LiSc2TaO6 [P21/c] by r²SCAN (remark: doubtful: two programs disagree under PBEsol) => hole mass (harmonic mean over directions) 3.796 m_e